Formula, Symmetry, System, Method, Remark, Result
VMoN3, "Cmcm, No. 63", -, r2SCAN meta-GGA, -, largest atomic moment 0.84 μB; magnetisation 0.39 T; size of the spin polarisation at Fermi level 50 %; lead of parallel spins over the best other order 14 meV per magnetic atom
Zr3InC2Bi, "P2/m, No. 10", -, r2SCAN meta-GGA, -, density 8.01 g/cm³; energy above competing phases 47 meV/atom; cohesive energy 6.03 eV/atom; states at Fermi level 0.25 per eV per atom
Na7EuGa6AlGe5O24(BH4)2, P1, -, r2SCAN meta-GGA, the magnetic order is undecided, largest atomic moment 6.68 μB; magnetisation 0.11 T; lead of parallel spins over the best other order 0.0 meV per magnetic atom
SrMgCdP2, "P2_1/m, No. 11", -, DFT (PBEsol), -, formation energy -0.81 eV/atom
ReAg6Al2, "I4/mmm, No. 139", (1 0 7) facet, DFT (PBEsol), -, surface energy 1.29 J/m2
LaOs4B4, "P4_2/n, No. 86", (1 0 0) facet, r2SCAN meta-GGA, -, surface energy 2.42 J/m2
Ba4As2Br, R-3m, -, r2SCAN+rVV10, -, formation energy -1.54 eV/atom
aluminum tantalate (AlTaO4), "I4_1/a, No. 88", -, r2SCAN meta-GGA, -, bulk modulus 258 GPa